Simulation summary

Q: What does r2SCAN+rVV10 give for Zn-Hf co-doped wurtzite AlN with 16.7% Zn and 16.7% Hf on the cation sites ((0001) film, biaxial strain ε = -1%, one quasi-random cation arrangement in an Al<sub>32</sub>Zn<sub>8</sub>Hf<sub>8</sub>N<sub>48</sub> cell)?
A: The mass density ρ is 5.396 g cm⁻³, the effective polar phonon frequency perpendicular to the c axis is 602 1/cm and the effective polar phonon frequency parallel to c is 495 1/cm.